With r²SCAN, we obtain for monoclinic V2Ru3Ir3 (space group Pm, monoclinic) a C46 of -3.8 GPa. With r²SCAN, we obtain for tetragonal AgSe3 (space group I4/mmm, tetragonal) an imaginary dielectric function ε_2 (interband only) at 0.5 eV of 135, an imaginary dielectric function ε_2 (interband only) at 0.75 eV of 67, an imaginary dielectric function ε_2 (interband only) at 1 eV of 24, an imaginary dielectric function ε_2 (interband only) at 1.25 eV of 12, an imaginary dielectric function ε_2 (interband only) at 1.5 eV of 6.7 and an imaginary dielectric function ε_2 (interband only) at 2 eV of 3.2. Calculations on hexagonal Zr3NiPt2Al3 (space group P-62m, hexagonal) with r²SCAN yield a ΔH_f of -0.98 eV/atom. Calculations on rhombohedral Sr3LuFeO6 (space group R-3c, rhombohedral) with r2SCAN+U yield a Fe–O nearest-neighbor distance of 2.06 angstrom, a Lu–O nearest-neighbor distance of 2.23 angstrom and a Sr–O nearest-neighbor distance of 2.51 angstrom. Calculations on triclinic C15H12N6OPbS2 (space group P-1, triclinic) with r2SCAN+rVV10 yield a rigidity modulus of 4.9 GPa, a Young's modulus (Y) of 13.2 GPa, a Poisson's ratio ν of 0.35, a crystal density of 2.20 g/cm³, a bulk modulus of elasticity of 12.3 GPa and an A_U of 14. With HSE, we obtain for triclinic Ag2PbAlF8 (space group P-1, triclinic) a calculated E_gap of 0.70 eV. Calculations on monoclinic Sc3BiSb2 (space group C2/c, monoclinic) with r2SCAN+rVV10 yield a density of states at the Fermi level with spin-orbit coupling of 0.16 per eV per atom. Calculations on cubic HoNiBi (space group F-43m, cubic) with r²SCAN yield a bulk modulus divided by modulus of rigidity of 1.60, a longitudinal sound velocity of 3.91 km s⁻¹, a sound velocity v_T (shear mode) of 2.28 km s⁻¹, an average sound speed v_avg of 2.53 km s⁻¹, a Debye temp. of 269 K and an amorphous limit of the lattice thermal conductivity of 0.60 W m⁻¹ K⁻¹.